- orthorhombic Hf0.5Zr0.5O2 capacitor with TiN(111) electrodes, Zr atom (bonded to 6 O at 2.08 to 2.40 Å and 1 F at 2.15 Å; bonded to the added F; 2.8 Å into the orthorhombic Hf0.5Zr0.5O2 from the electrode's outer plane that the polarization points towards) at F on O's site (1.1 Å outside the electrode's outer plane that the polarization points towards) in a stack: PBEsol ΔSCF on r²SCAN geometries (remark: atoms' shifts narrowly missed their lab check; one small model of the interface; includes a wider rearrangement of the stack; atoms move off their sites; the stack's own moments are left out; a final state screened by an electron from the metal, up to 1 eV under the poorly screened one; the oxide's binding energies are probably too high) ΔBE (Zr 3d, Fermi-referenced solid minus vacuum-referenced ZrF4 gas) -9.17 eV
- amorphous ZrO2 between TiN(001) electrodes with 5.2 more O per nm², Zr atom (bonded to 5 O at 2.05 to 2.18 Å and 1 N at 2.72 Å; 2.4 Å from the defect's centre; 2.7 Å into the amorphous ZrO2 from the electrode's outer plane) at an O vacancy (1.9 Å into the amorphous ZrO2 from the electrode's outer plane) in a stack: LAK ΔSCF on r²SCAN geometries (remark: atoms' shifts narrowly missed their lab check; one small model of the interface; a lower structure may be missing; a final state screened by an electron from the metal, up to 1 eV under the poorly screened one; the oxide's binding energies are probably too high) ΔBE (Zr 3d, Fermi-referenced solid minus vacuum-referenced ZrF4 gas) -9.38 eV